Calculated properties

Task: estimate the DFT (r2SCAN) result for V6MnRh in Amm2, #38.
Answer: net magnetization 0.03 Bohr magnetons per atom

Q: What does r2SCAN shifted to the HSE06 gap give for Li2UZrO6 in R3?
A: The static index of refraction (electronic only) is 2.08, the high-frequency dielectric constant is 4.34, the RI at 589 nm is 2.14, the Δn(λ → ∞) is 0.019, the birefringence at a wavelength of 589 nm is 0.021 and the Abbe number is 26.

Task: estimate the DFT (r2SCAN) result for LaPdGe2Si in I4mm, #107 (remark: metallic, and in good metals electrons carry most of the heat).
Answer: electron thermal conductivity ke at 300 K (WF law) 42 W m⁻¹ K⁻¹, ratio of bulk to shear moduli (K/G) 2.22, longitudinal elastic wave velocity (vl) 4.80 km s⁻¹, transverse acoustic velocity 2.55 km s⁻¹, mean sound velocity vm 2.85 km s⁻¹, Debye temperature (ΘD) 314 K and minimum lattice thermal conductivity 0.76 W m⁻¹ K⁻¹

Task: estimate the DFT (r2SCAN) result for Sc3MgZr2 in P4/mmm.
Answer: scandium 3d occupation number per atom 1.8, occupied Sc 3d band center relative to the Fermi level -1.03 eV, zirconium 4d occupation number per atom 3.3 and occupied Zr 4d band center relative to the Fermi level -1.12 eV

Task: estimate the r2SCAN+U result for Co2(SO4)3 in R-3c, #167.
Answer: effective mass of holes in the a–b plane 1.7 m0 and mh* (∥ c) 20 m0

Q: What does DFT (r2SCAN) give for Ra3Re2O9 in R-3m?
A: The V/N is 14.8 Å3/atom.

Task: estimate the DFT (r2SCAN) result for YPdAg in Cmcm.
Answer: optical absorption per unit volume of a small spherical particle in water between 400 and 700 nm 27 μm²/μm³ and optical absorption per unit volume of a small spherical particle in water between 700 and 1350 nm 5.5 μm²/μm³

Task: estimate the r2SCAN+rVV10 result for Sn3Se2S2 in C2/m, #12.
Answer: ratio of bulk to shear moduli (K/G) 1.85, longitudinal elastic wave velocity (vl) 3.36 km s⁻¹, transverse acoustic velocity 1.88 km s⁻¹, mean sound velocity vm 2.10 km s⁻¹, Debye temperature (ΘD) 212 K and minimum lattice thermal conductivity 0.46 W m⁻¹ K⁻¹

Task: estimate the DFT (r2SCAN) result for FeNi6Pd in P-6m2, #187.
Answer: R(450 nm) 65 %, R(550 nm) 67 %, R(633 nm) 67 % and R(650 nm) 67 %

Q: What does DFT (r2SCAN) give for Yb2GaPO6 in I4/m, #87?
A: The mean Bader charge on ytterbium atoms is 1.71 e, the mean Bader charge on gallium atoms is 1.93 e, the mean Bader charge on phosphorus atoms is 3.59 e and the mean Bader charge on oxygen atoms is -1.49 e.

Q: What does DFT (r2SCAN) give for NiUS3 in Pnma, #62?
A: The C44 is 45.2 GPa, the C55 is 51.6 GPa and the C66 is 44.7 GPa.

Q: What does DFT (r2SCAN) give for Mg3In2Sn4 in C2/m, #12?
A: The absorptive part of the interband relative permittivity at 3 eV is 9.0 and the absorptive part of the interband relative permittivity at 5 eV is 1.6.

Task: estimate the DFT (r2SCAN) result for KHgBe2F8 in C2/m, #12.
Answer: effective mass of holes at an angle of 10° to [10−1] 7.3 m0 and hole effective mass along b 7.9 m0

Task: estimate the DFT (r2SCAN) result for SrCuV2O7 in Pnma, #62.
Answer: V–O nearest-neighbor distance 1.61 angstrom, Cu–O nearest-neighbor distance 1.93 angstrom and Sr–O nearest-neighbor distance 2.53 angstrom

Task: estimate the hybrid DFT (HSE06) result for Li4PtRuO6 in C2.
Answer: calculated minimum direct energy gap 2.01 eV

Task: estimate the r2SCAN+rVV10 result for C6H18Cl2MnN18O4 in P3.
Answer: net magnetization 0.13 T